First-principles data

## Pt9Ge2As6 (space group No. 225)
r2SCAN+rVV10 results
volume: 19.5 Å³ per atom